First-principles data

Crystal	System	Method	Remark	Log10 of the zero-point-corrected reverse rate per second (at 125 °C)	Log10 of the zero-point-corrected reverse rate per second (at 400 °C)
normal Si-Si bond near the SiO2/Si0.25Ge0.75(001) interface (relaxed Si0.25Ge0.75)	0.7 Å into the Si0.25Ge0.75 from interface 2, total charge 0, reaction: Si-Si + H2O → Si-OH + H-Si	HISS + transition-state theory with a kT/h prefactor	one path at one site in one model; the bonds that change differ from those named; not checked against measurements	-8.3	0.6
Ge dangling bond backed by two Si and one Ge near the interface of SiO2 on relaxed Si0.75Ge0.25(001)	1.4 Å into the Si0.75Ge0.25 from interface 1, total charge +1, reaction: Ge-H + H on an anion → bare Ge + H2	HISS + transition-state theory with a kT/h prefactor	one path at one site in one model; the same calculation in HSE06 missed its lab check	8.4	10.5
dangling orbital on indium coordinated by two P and one O in the vicinity of the interface that Al2O3 forms with the In-terminated (001) surface of InP	0.5 Å into the InP from interface 1, the upper cation-terminated (001) face of InP against Al2O3, total charge +1, reaction: In-H → bare In + H in a nearby bond	HSE06 + transition-state theory with a kT/h prefactor	one path at one site in one model; the bonds that change differ from those named; not checked against measurements	4.6	8.2
an N vacancy near the interface of HfO2 on GaN(0001)	0.9 Å into the GaN from interface 2, the N face, (000-1), of GaN against HfO2, total charge +2, reaction: H in the N vacancy → the vacancy + H on a nearby anion	HISS + transition-state theory with a kT/h prefactor	one path at one site in one model; the products have a lower arrangement; not checked against measurements	-0.5	5.2
a Si dangling bond (backed by three Si) near the interface of HfSiO4 on Si(001)	0.5 Å into the Si from interface 2, the lower (001) face of Si against HfSiO4, total charge +1, reaction: Si-H → bare Si + H in a nearby bond	r2SCAN + transition-state theory with a kT/h prefactor	one path at one site in one model; the same calculation in HSE06 missed its lab check	7.4	9.9
near-interface Si dangling bond with three Si back-bonds at Al2O3/Si(001)	0.5 Å into the Si from interface 2, the lower (001) face of Si against Al2O3, total charge 0, reaction: Si-H + H2O → Si-OH + H2	HSE06 + transition-state theory with a kT/h prefactor	one path at one site in one model; not checked against measurements	-14.1	-2.8
an O vacancy near the interface of amorphous HfO2 on amorphous SiO2 (model 2)	1.0 Å into the amorphous HfO2 from interface 1, total charge 0, reaction: the O vacancy + H2 → 2 H on its cations	RPBE + transition-state theory with a kT/h prefactor	one path at one site in one model; the H2 is bound to the site; not checked against measurements	-2.2	4.2
N vacancy near the heterointerface of Al0.25Ga0.75N grown pseudomorphically on GaN(0001)	6.2 Å into the GaN from interface 2, the N face, (000-1), of GaN against Al0.25Ga0.75N, total charge +1, reaction: the N vacancy + H2 → 2 H on its cations	r2SCAN + transition-state theory with a kT/h prefactor	one path at one site in one model; not checked against measurements	-11.0	-1.0
near-interface Ge dangling bond with three Ge back-bonds at HfO2/Ge(001)	0.7 Å into the Ge from interface 2, the lower (001) face of Ge against HfO2, total charge 0, reaction: Ge-H + H′2 → Ge-H′ + HH′	r2SCAN+rVV10 + transition-state theory with a kT/h prefactor	one path at one site in one model; an end point may not be fully relaxed; more than one step, with one saddle converged; not checked against measurements	-2.0	4.3
O vacancy near the interface of SiO2 on polar Al0.25Ga0.75N surfaces	1.4 Å into the amorphous SiO2 from interface 1, the metal face, (0001), of Al0.25Ga0.75N against SiO2, total charge +1, reaction: H in the O vacancy → the vacancy + H on a nearby anion	HISS + transition-state theory with a kT/h prefactor	one path at one site in one model; the products have a lower arrangement; not checked against measurements	-9.8	-0.3
regular Si-O bond near the SiO2/4H-SiC(11-20) interface	0.2 Å into the 4H-SiC from interface 1, total charge 0, reaction: Si-O + H2O → Si-OH + H-O	r2SCAN + transition-state theory with a kT/h prefactor	one path at one site in one model; may include a change elsewhere in the stack; the products have a lower arrangement; not checked against measurements	-5.3	2.4
near-interface oxygen vacancy in a-Hf0.5Zr0.5O2/a-SiO2	0.3 Å into the amorphous Hf0.5Zr0.5O2 from interface 1, total charge 0, reaction: the O vacancy + H2 → 2 H on its cations	r2SCAN+rVV10 + transition-state theory with a kT/h prefactor	one path at one site in one model; the H2 is bound to the site; not checked against measurements	-2.0	4.3
twofold-coordinated N with a dangling bond (bonded to two Si) near the Si3N4/Si(001) interface	3.0 Å into the amorphous Si3N4 from interface 1, total charge 0, reaction: N-H + H′2 → N-H′ + HH′	HISS + transition-state theory with a kT/h prefactor	one path at one site in one model; the products have a lower arrangement; not checked against measurements	-9.0	0.2
singly coordinated O bonded to one Al near the a-Al2O3/monolayer MoS2 interface	0.9 Å into the amorphous Al2O3 from interface 2, total charge 0, reaction: O-H → bare O + H on a nearby anion	HSE06+D3(BJ) + transition-state theory with a kT/h prefactor	one path at one site in one model; the atom ends bonded to another, not bare; a route with other bond changes is lower; not checked against measurements	9.8	11.3
a regular Ge-Ge bond near the interface of GeO2 on Ge(001)	1.1 Å into the Ge from interface 1, total charge 0, reaction: Ge-Ge + HCl → Ge-Cl + H-Ge	r2SCAN+rVV10 + transition-state theory with a kT/h prefactor	one path at one site in one model; may include a change elsewhere in the stack; an end point may not be fully relaxed; the path dips below its end; not checked against measurements	7.2	9.8